Within hybrid DFT (HSE06), the Sc4Rh2NiGa(10-10) surface [R-3m] (5.2 Å thick) is found to have an electronic DOS in a window of about ±0.2 eV centered on the Fermi energy of 0.491 states/eV per atom.

the Rh6CoPt2(100) surface [C2/m] (10.8 Å thick) was studied in DFT (PBEsol), where its electronic DOS in a window of about ±0.2 eV centered on the Fermi energy equals 1.617 states/eV per atom, its spin polarisation near the Fermi level equals -2.81 % and its maximum atom-resolved spin moment equals 1.854 Bohr magnetons.

Within BEEF-vdW, Hf3CuC [Cmcm] is found to have an electronic DOS in a window of about ±0.2 eV centered on the Fermi energy of 0.465 states/eV per atom.

A freestanding sheet of HfZrTaSe6 [R3] (1 ML) was studied in DFT (LDA), where its electronic DOS in a window of about ±0.2 eV centered on the Fermi energy equals 0.434 states/eV per atom.

the Mg8In3(100) surface [C2/m] (4.8 Å thick) was studied in TM (remark: doubtful), where its electronic DOS in a window of about ±0.2 eV centered on the Fermi energy equals 0.477 states/eV per atom.

Within hybrid DFT (HSE06), the Y3ScIn4(110) surface [P4/mmm] (5.1 Å thick) is found to have an electronic DOS in a window of about ±0.2 eV centered on the Fermi energy of 0.903 states/eV per atom.

the Pt3S2Se2Te2(010) surface [C2/m] (7.7 Å thick) was studied in DFT (PBEsol), where its electronic DOS in a window of about ±0.2 eV centered on the Fermi energy equals 0.404 states/eV per atom.

Nb5VW4 [P4/mmm] was studied in HISS, where its electronic DOS in a window of about ±0.2 eV centered on the Fermi energy equals 0.775 states/eV per atom.

A freestanding sheet of TaMoS3Se [Cm] (3 ML) was studied in DFT (r2SCAN), where its electronic DOS in a window of about ±0.2 eV centered on the Fermi energy equals 0.476 states/eV per atom.

The (101) surface of Rh2NiGa3 [P4/mmm] (11.3 Å film) was studied in DFT (r2SCAN), where its electronic DOS in a window of about ±0.2 eV centered on the Fermi energy equals 0.582 states/eV per atom.

the ordered Hf0.5Ti0.5Ge2(010) surface [Amm2] (5.6 Å thick) was studied in DFT (PBEsol), where its electronic DOS in a window of about ±0.2 eV centered on the Fermi energy equals 0.728 states/eV per atom.

the VFe2Pt3(110) surface [P4/mmm] (7.6 Å thick) was studied in DFT (PBEsol) (remark: doubtful), where its electronic DOS in a window of about ±0.2 eV centered on the Fermi energy equals 1.043 states/eV per atom, its spin polarisation near the Fermi level equals -25.99 % and its maximum atom-resolved spin moment equals 3.082 Bohr magnetons.

Within DFT (PBEsol), the CoNi3Cu3(11-20) surface [R3m] (3.7 Å thick) is found to have an electronic DOS in a window of about ±0.2 eV centered on the Fermi energy of 1.180 states/eV per atom, a spin polarisation near the Fermi level of -68.51 % and a maximum atom-resolved spin moment of 1.917 Bohr magnetons.

Within DFT (PBEsol), the Ba3LaO4(010) surface [Pmn21] (7.6 Å thick) is found to have an electronic DOS in a window of about ±0.2 eV centered on the Fermi energy of 0.317 states/eV per atom.

the CaScTaIr2(100) surface [I-4m2] (4.3 Å thick) was studied in hybrid DFT (HSE06), where its electronic DOS in a window of about ±0.2 eV centered on the Fermi energy equals 0.673 states/eV per atom.

Within DFT (LDA), ZrTiN [Pmmn] is found to have an electronic DOS in a window of about ±0.2 eV centered on the Fermi energy of 0.777 states/eV per atom.

Within hybrid DFT (HSE06), the Ti5Ru3(110) surface [P4/mmm] (10.8 Å thick) is found to have an electronic DOS in a window of about ±0.2 eV centered on the Fermi energy of 0.517 states/eV per atom.

Within DFT (LDA), a freestanding sheet of Nb3Se2 [I4/mmm] (2 ML) is found to have an electronic DOS in a window of about ±0.2 eV centered on the Fermi energy of 0.388 states/eV per atom.

Within DFT (PBEsol), the Ti2W3(0001) surface [R-3m] (4.6 Å thick) is found to have an electronic DOS in a window of about ±0.2 eV centered on the Fermi energy of 0.773 states/eV per atom.

Within DFT (r2SCAN), the Zr3Cr2N5(100) surface [C2/m] (13.1 Å thick) is found to have an electronic DOS in a window of about ±0.2 eV centered on the Fermi energy of 0.189 states/eV per atom, a spin polarisation near the Fermi level of -53.67 % and a maximum atom-resolved spin moment of 3.077 Bohr magnetons.

the ScInAl(11-20) surface [P-6m2] (13.9 Å thick) was studied in hybrid DFT (HSE06), where its electronic DOS in a window of about ±0.2 eV centered on the Fermi energy equals 0.378 states/eV per atom.

Mg4Pt2GaSi [P-6m2] was studied in hybrid DFT (HSE06), where its electronic DOS in a window of about ±0.2 eV centered on the Fermi energy equals 0.130 states/eV per atom.

Pt3Cu2 [P-3m1] was studied in DFT (PBEsol), where its electronic DOS in a window of about ±0.2 eV centered on the Fermi energy equals 0.808 states/eV per atom, its VRH shear modulus G equals 78.54 GPa, its Young's modulus (Voigt–Reuss–Hill average) equals 212.5 GPa, its c11 equals 411.8 GPa, its c12 equals 181.9 GPa and its c13 equals 155.8 GPa.

the ordered Ba0.5Sr0.25Ca0.25(110) surface [P4mm] (6.8 Å thick) was studied in HISS+SOC (remark: doubtful), where its electronic DOS in a window of about ±0.2 eV centered on the Fermi energy equals 1.352 states/eV per atom.

Within DFT (LDA), ZrAgAl [P-6m2] is found to have an electronic DOS in a window of about ±0.2 eV centered on the Fermi energy of 0.709 states/eV per atom and a ⟨vF⟩ of 3.529 10⁵ m/s.

the In2Au2Sn(010) surface [P21/m] (7.1 Å thick) was studied in DFT (r2SCAN), where its electronic DOS in a window of about ±0.2 eV centered on the Fermi energy equals 0.518 states/eV per atom.

the CuGe2As3(100) surface [Imm2] (7.9 Å thick) was studied in DFT (PBEsol), where its electronic DOS in a window of about ±0.2 eV centered on the Fermi energy equals 0.331 states/eV per atom.

Within hybrid DFT (HSE06), the SrAg2GaSi(100) surface [I4mm] (6.7 Å thick) is found to have an electronic DOS in a window of about ±0.2 eV centered on the Fermi energy of 0.473 states/eV per atom.

the Ti4AuGaC2(11-20) surface [P-6m2] (4.6 Å thick) was studied in hybrid DFT (HSE06), where its electronic DOS in a window of about ±0.2 eV centered on the Fermi energy equals 0.532 states/eV per atom.

Within r²SCAN+D3(BJ)-ATM, ScPdAu4 [C2/m] is found to have an electronic DOS in a window of about ±0.2 eV centered on the Fermi energy of 0.420 states/eV per atom.

Within DFT (PBEsol), the YPd3Au4(100) surface [I4/mmm] (8.1 Å thick) (remark: doubtful) is found to have an electronic DOS in a window of about ±0.2 eV centered on the Fermi energy of 0.401 states/eV per atom.

the Pd3In(0001) surface [P63/mmc] (15.9 Å thick) was studied in DFT (LDA) (remark: doubtful), where its electronic DOS in a window of about ±0.2 eV centered on the Fermi energy equals 0.748 states/eV per atom.